Calculated properties

Within optB88-vdW//rev-vdW-DF2, H2 adsorbed on Mo(321) with an Cl precoverage of 7.2 nm⁻² (A = 1.11 nm²) (remark: a rough estimate, and no saddle) is found to have a penetration barrier through the adlayer, relative to the gas-phase molecule of 0.30 eV.

AlH3(N(CH3)3) adsorbed on Al/Sc-terminated Al3Sc(111) precovered with 7.7 Br per nm² (A = 1.16 nm²) was studied in r2SCAN+rVV10//rev-vdW-DF2 (remark: a rough estimate, and no saddle; the path's top lies elsewhere), where its penetration barrier through the adlayer, relative to the gas-phase molecule equals 0.22 eV.